Computed values

Task: estimate the r2SCAN+rVV10 result for 2L-MgCl₂ (antiparallel, AbC AcB → AbC BaC sliding) (sites lettered from the bottom, anions in capitals) (remark: not checked against measurements).
Answer: C11 (2D, monolayer) 45.1 N/m and C12 (2D, monolayer) 10.5 N/m